amorphous 1:3:2 indium-gallium-zinc oxide, O atom (bonded to 1 In, 2 Ga and 1 Zn; 2.65 Å from the defect) at an O vacancy holding two H (charge +2; as one H on metal and a hydroxyl; the missing O was bonded to 2 In, 1 Ga and 1 Zn; nearest metals Ga at 1.7 Å, In at 2.2 Å, Zn at 2.6 Å, In at 2.7 Å and Ga at 3.7 Å) | r2SCAN (remark: not checked against measurements; a learned potential made the glass; without the cell's charged background, about 0.2 eV higher per unit of positive charge; with the core hole its sign may differ) | initial-state O 1s binding-energy shift (relative to its element's mean in the defect-free film) 1.02 eV | initial-state O 1s binding-energy shift (relative to the same atom without the defect) 0.39 eV
rutile MgF2, Ta-for-Mg substitution | r2SCAN with HSE06 band edges | highest stable charge 3 e | lowest stable charge 0.00 e
a-SiO2 with a surface OH coverage of 4.1 per nm², reaction [C2H2N3]* + Ru(tmm)(CO)3 → [C2H2N3]Ru(tmm)(CO)2* + CO (Ru(tmm)(CO)3 = tricarbonyl(trimethylenemethane)ruthenium) at a full inhibitor layer of 1,2,4-triazole (bound by triazole + OH* → C2H2N3* + H2O; 3.4 per nm²), less one molecule per cell,, supercell area 1.45 nm², p_gas = 10 Pa | transition-state theory on optB88-vdW//r2SCAN+rVV10 (remark: not checked against measurements; from a constrained structure, not a true saddle; one patch of a glass that a learned potential made; the slab has a lower form; with estimated vibrations) | log10 of the net rate per site in s⁻¹, ignoring competing reactions (150 °C) -14.5 | log10 of the net rate per site in s⁻¹, ignoring competing reactions (250 °C) -11.9 | log10 of the net rate per site in s⁻¹, ignoring competing reactions (350 °C) -10.1
cubic TiC in Fm-3m, coherent twin on (111) whose composition plane is a cation layer | PBEsol on r2SCAN geometries (remark: not checked against measurements) | fault energy 893 mJ/m²
TiCl4 adsorbate on a hydroxylated monoclinic ZrO2(-111) surface with a bridging OH coverage of 4.5 per nm², intact molecule, surface coverage 0.75 nm^-2 | r2SCAN+rVV10 (remark: not checked against measurements; a bond of the surface opens) | adsorption energy (negative if bound) -2.87 eV
hydroxylated m-HfO2(-111) with terminal and bridging OH coverages of 2.3 and 2.3 nm⁻², surface Hf atom (bonded to 6 O, and to Cl of the adsorbate; 1.6 Å below the adsorbate-free surface's top heavy atom; one of 2 alike) beside the adsorbed product of the step O-H* + SiCl4 → O-SiCl3* + HCl, coverage 0.76 × 10¹⁴ cm⁻² | HSE06 ΔSCF on r2SCAN+rVV10 geometries (remark: its lab check passed, but had no case like this; its calibration, in a metal, may not carry over; the product may have lower forms; less sure for a transition metal in a compound) | core-level Hf 4f7/2 binding energy (from the vacuum level of the adsorbate-free surface, calibrated to one measured line) 21.58 eV
SiSiSi adsorbed on the Rh(111) surface | RPBE//rev-vdW-DF2 (remark: the same calculation in rev-vdW-DF2 missed its lab check; an adsorbate's atoms are at most weakly bonded to each other) | formation energy (against SiH4(g) and H2(g)) -3.06 eV
a-GaZnO (Ga:Zn = 1:1), Zn atom (bonded to 4 O; 3.79 Å from the defect) at an O vacancy (charge +2; the missing O was bonded to 2 Ga and 2 Zn; nearest metals Ga at 1.8 Å, Ga at 2.4 Å, Zn at 2.5 Å, Zn at 2.8 Å and Zn at 2.8 Å) | HSE06 on r2SCAN geometries (remark: such values missed their lab check; a learned potential made the glass; includes a lasting rearrangement of the glass) | quadrupole coupling C_Q of ⁶⁷Zn -21.0 MHz